According to r²SCAN, Ni_Al at the Σ7 (321)[-111] STGB in CsCl-type RuAl (solute coverage 3.0 atoms/nm²) has a min. Ni-Ru interatomic distance, d_min of 2.49 Å, a min. Ni-Al interatomic distance, d_min of 2.53 Å, a nickel solute charge by Bader partitioning of -0.22 e and an expansion normal to the boundary relative to the clean boundary of -0.12 Å.